Nb6Mo5Pt (Immm), (001) surface, 6.8 Å film by DFT (r2SCAN) => work function 4.70 eV